- rhombohedral Cs₆BiSbSe₆ (R3m, No. 160): PET-OMAD-S (machine-learned potential) c44 7.19 GPa, ν_VRH 0.281, polycrystalline P-wave velocity 2.029 km/s, transverse acoustic velocity v_T in polycrystalline form 1.121 km/s, Debye temperature (elastic) 109.4 K
- rhombohedral CsIF₂ (R3̄m, No. 166): DFT (PBEsol) c44 -0.84 GPa
- cubic Mo₃Mg (Pm3̄n, No. 223): HISS (remark: doubtful: the k-mesh, or the interpolation on it, may be too coarse) c44 -28.72 GPa
- rhombohedral KGdTe₂ (R3̄m, No. 166): DFT (PBEsol) c44 19.54 GPa, largest atomic spin magnetic moment 6.926 Bohr magnetons, ν_VRH 0.251, polycrystalline P-wave velocity 3.107 km/s, transverse acoustic velocity v_T in polycrystalline form 1.791 km/s, Debye temperature (elastic) 181.2 K
- tetragonal FeCoIn (I4mm, No. 107): MACE-MPA-0 (machine-learned potential) c44 74.11 GPa, ν_VRH 0.329, polycrystalline P-wave velocity 4.526 km/s, transverse acoustic velocity v_T in polycrystalline form 2.283 km/s, Debye temperature (elastic) 312.1 K
- tetragonal Y₂ZrIr₃ (P4/mmm, No. 123): PET-MAD-S 1.6 (machine-learned potential) c44 45.97 GPa, ν_VRH 0.377, polycrystalline P-wave velocity 3.988 km/s, transverse acoustic velocity v_T in polycrystalline form 1.770 km/s, Debye temperature (elastic) 221.3 K
- tetragonal Ag₂InBS₄ (I4̄, No. 82): PET-OMAD-S (machine-learned potential) c44 22.51 GPa, ν_VRH 0.376, polycrystalline P-wave velocity 4.569 km/s, transverse acoustic velocity v_T in polycrystalline form 2.039 km/s, Debye temperature (elastic) 254.0 K
- Sc2Pd9Ga (P4/mmm): MACE-MPA-0 (machine-learned potential) c44 71.73 GPa, ν_VRH 0.327, polycrystalline P-wave velocity 4.634 km/s, transverse acoustic velocity v_T in polycrystalline form 2.349 km/s, Debye temperature (elastic) 310.9 K
- rhombohedral YInSe₃ (R3m, No. 160): PET-OMAD-S+D3(BJ) (machine-learned potential) c44 17.42 GPa, ν_VRH 0.306
- tetragonal Rb₂SiH₅F (I4mm, No. 107): PET-MAD-S 1.6 (machine-learned potential) c44 8.05 GPa, ν_VRH 0.282, polycrystalline P-wave velocity 3.395 km/s, transverse acoustic velocity v_T in polycrystalline form 1.871 km/s, Debye temperature (elastic) 249.6 K
- LaBiCu2O4 (P-3m1): SevenNet-l3i5 (machine-learned potential) c44 9.59 GPa, ν_VRH 0.401, polycrystalline P-wave velocity 4.695 km/s, transverse acoustic velocity v_T in polycrystalline form 1.906 km/s, Debye temperature (elastic) 244.9 K
- cubic Pd₃In (Pm3̄m, No. 221): DFT (r2SCAN) c44 69.44 GPa, ν_VRH 0.377, polycrystalline P-wave velocity 4.423 km/s, transverse acoustic velocity v_T in polycrystalline form 1.965 km/s, Debye temperature (elastic) 261.6 K
- tetragonal Ba₂Mg₃Sb₂O₂ (I4/mmm, No. 139): PET-OMat-S (machine-learned potential) c44 38.18 GPa, ν_VRH 0.224, polycrystalline P-wave velocity 4.390 km/s, transverse acoustic velocity v_T in polycrystalline form 2.618 km/s, Debye temperature (elastic) 301.9 K
- MgIn2Se4 (P-42m): PET-OMat-S (machine-learned potential) c44 19.08 GPa, ν_VRH 0.283, polycrystalline P-wave velocity 3.243 km/s, transverse acoustic velocity v_T in polycrystalline form 1.782 km/s, Debye temperature (elastic) 191.2 K
- rhombohedral Ca₄ZnS₅ (R3̄m, No. 166): PET-MAD-S 1.6 (machine-learned potential) c44 32.45 GPa, ν_VRH 0.350, polycrystalline P-wave velocity 5.659 km/s, transverse acoustic velocity v_T in polycrystalline form 2.718 km/s, Debye temperature (elastic) 326.2 K
- rhombohedral Mg₃VNi₄ (R3̄m, No. 166): SevenNet-0 (machine-learned potential) c44 15.04 GPa, ν_VRH 0.415, polycrystalline P-wave velocity 5.068 km/s, transverse acoustic velocity v_T in polycrystalline form 1.928 km/s, Debye temperature (elastic) 273.9 K
- tetragonal VFe₅Al₄ (P4/mmm, No. 123): SevenNet-l3i5 (machine-learned potential) c44 114.5 GPa, ν_VRH 0.301, polycrystalline P-wave velocity 7.111 km/s, transverse acoustic velocity v_T in polycrystalline form 3.797 km/s, Debye temperature (elastic) 555.2 K
- tetragonal Ta₂Co₂Ag (P4/mbm, No. 127): PET-OMat-S (machine-learned potential) c44 80.73 GPa, ν_VRH 0.331, polycrystalline P-wave velocity 4.638 km/s, transverse acoustic velocity v_T in polycrystalline form 2.330 km/s, Debye temperature (elastic) 316.1 K
- rhombohedral MgPb₃S₄ (R3̄m, No. 166): PET-OMAD-S (machine-learned potential) c44 42.74 GPa, ν_VRH 0.304, polycrystalline P-wave velocity 3.695 km/s, transverse acoustic velocity v_T in polycrystalline form 1.962 km/s, Debye temperature (elastic) 227.7 K
- Pb6SnSSe6 (R3m): MACE-MPA-0 (machine-learned potential) c44 32.22 GPa, ν_VRH 0.291, polycrystalline P-wave velocity 3.123 km/s, transverse acoustic velocity v_T in polycrystalline form 1.696 km/s, Debye temperature (elastic) 182.5 K
- Mn5FeCo4 (P4/mmm): MEAM (force field) c44 92.94 GPa, ν_VRH 0.398, polycrystalline P-wave velocity 5.216 km/s, transverse acoustic velocity v_T in polycrystalline form 2.144 km/s, Debye temperature (elastic) 320.0 K
- hexagonal Ti₄GaC₂Se (P6̄m2, No. 187): MACE-MPA-0 (machine-learned potential) c44 108.6 GPa, ν_VRH 0.225, polycrystalline P-wave velocity 7.243 km/s, transverse acoustic velocity v_T in polycrystalline form 4.314 km/s, Debye temperature (elastic) 595.4 K
- trigonal BaSrSe₂O₈ (P3̄m1, No. 164), same cell size and shape as BaSrS₂O₈: SevenNet-0 (machine-learned potential) c44 24.54 GPa, ν_VRH 0.397, polycrystalline P-wave velocity 4.749 km/s, transverse acoustic velocity v_T in polycrystalline form 1.963 km/s, Debye temperature (elastic) 254.7 K
- tetragonal K₂CdTiO₄ (I4̄, No. 82): MACE-MPA-0+D3(BJ) (machine-learned potential) c44 23.67 GPa, ν_VRH 0.371, polycrystalline P-wave velocity 4.455 km/s, transverse acoustic velocity v_T in polycrystalline form 2.017 km/s, Debye temperature (elastic) 258.9 K
- Ag2SnCl6 (R-3): PET-MAD-S 1.6+D3(BJ) (machine-learned potential) c44 7.81 GPa, ν_VRH 0.297, polycrystalline P-wave velocity 2.793 km/s, transverse acoustic velocity v_T in polycrystalline form 1.502 km/s, Debye temperature (elastic) 172.4 K
- ScMnGe (P-62m): SevenNet-l3i5 (machine-learned potential) c44 52.61 GPa, ν_VRH 0.328, polycrystalline P-wave velocity 5.125 km/s, transverse acoustic velocity v_T in polycrystalline form 2.595 km/s, Debye temperature (elastic) 340.7 K
- rhombohedral FeCoF₆ (R3̄, No. 148): CHGNet 0.3.0 (machine-learned potential) c44 28.17 GPa, ν_VRH 0.209, polycrystalline P-wave velocity 4.025 km/s, transverse acoustic velocity v_T in polycrystalline form 2.441 km/s, Debye temperature (elastic) 341.0 K
- hexagonal RePt₃ (P6₃/mmc, No. 194): DFT (r2SCAN) c44 88.82 GPa, ν_VRH 0.339, polycrystalline P-wave velocity 4.608 km/s, transverse acoustic velocity v_T in polycrystalline form 2.275 km/s, Debye temperature (elastic) 307.8 K
- PbLaBiZrO6 (R3): SevenNet-0 (machine-learned potential) c44 19.14 GPa, ν_VRH 0.336, polycrystalline P-wave velocity 3.562 km/s, transverse acoustic velocity v_T in polycrystalline form 1.772 km/s, Debye temperature (elastic) 232.4 K
- Nb4Ru3PtSi8 (I-42m): PET-OMat-S (machine-learned potential) c44 104.4 GPa, ν_VRH 0.249, polycrystalline P-wave velocity 6.193 km/s, transverse acoustic velocity v_T in polycrystalline form 3.580 km/s, Debye temperature (elastic) 476.5 K
- Cs2Rb2KCuSb2 (R-3m): MACE-MPA-0 (machine-learned potential) c44 3.41 GPa, ν_VRH 0.350, polycrystalline P-wave velocity 2.248 km/s, transverse acoustic velocity v_T in polycrystalline form 1.080 km/s, Debye temperature (elastic) 104.3 K
- Mg2GeTe4 (I-42m), on the lattice of Mg2SiTe4: SevenNet-l3i5+D3(BJ) (machine-learned potential) c44 15.72 GPa, ν_VRH 0.372, polycrystalline P-wave velocity 2.803 km/s, transverse acoustic velocity v_T in polycrystalline form 1.267 km/s, Debye temperature (elastic) 132.7 K